formula  system  theory  remark  enthalpy of mixing from the two-dimensional end members InTe and InS of the same structure type [meV/atom]
In6Te5S  2D sheet  GGA-PBE  doubtful: the cell and its end members may not have kept one structure  7.772
In4TeS3  2D sheet  r2SCAN+D3(BJ)  doubtful: it includes the strain energy of another functional's geometry  21.70